Compound & Symmetry & System & Method & Average volume per atom [Å³ per atom] \\
\hline
Ru$_{2}$CTe & #31 & (001) in-plane biaxial strain of -0.8% & PET-OMAD-S (machine-learned potential) & 15.1 \\
ordered ZnSe$_{0.5}$Te$_{0.5}$ & #156 & - & MACE-MPA-0 (machine-learned potential) & 26.7 \\
Cd$_{2}$PbF$_{6}$ & #139 & - & PET-MAD-S 1.6 (machine-learned potential) & 14.3 \\
Ga4PAs3 & P3m1 & - & GFN1-xTB (tight binding) & 23.6 \\
NaMoO3 & Pm-3m & - & PW91 & 11.8 \\
PrCr2Sb & I41/amd & - & DFT (PBE) & 22.7 \\
HfCo2Si & P4/mmm & +0.5% uniaxial strain along [110] & DFT (PBEsol) & 12.5 \\
Hf$_{6}$CN$_{5}$ & #12 & - & PET-OMAD-S (machine-learned potential) & 11.5 \\